DFT results

LaCoNi4 (Cmmm), double counting: fixed, kelvin: 600; r²SCAN+DMFT at 600 K with a fixed double counting; magnetic ions' share of the states at the poorer edge of the gap by DMFT, taken as 0 if there is no gap or a wide band sets it: 0.00 %
Ba2SmCu4O8 (Cmmm), double counting: following, kelvin: 600; r²SCAN+DMFT at 600 K (remark: 4f levels left out); magnetic ions' share of the states at the poorer edge of the gap by DMFT, taken as 0 if there is no gap or a wide band sets it: 0.00 %
trigonal K3O8V3 (P-3m1), double counting: following, kelvin: 600; PBEsol+DMFT at 600 K; magnetic ions' share of the states at the poorer edge of the gap by DMFT, taken as 0 if there is no gap or a wide band sets it: 73 %
quadruple perovskite Cr4Cu3O12Y, double counting: following, kelvin: 600; r²SCAN+DMFT at 600 K; magnetic ions' share of the states at the poorer edge of the gap by DMFT, taken as 0 if there is no gap or a wide band sets it: 0.00 %
monoclinic LuO6RuSr2 (P21/c), double counting: following, kelvin: 600; PBEsol+DMFT at 600 K; magnetic ions' share of the states at the poorer edge of the gap by DMFT, taken as 0 if there is no gap or a wide band sets it: 51 %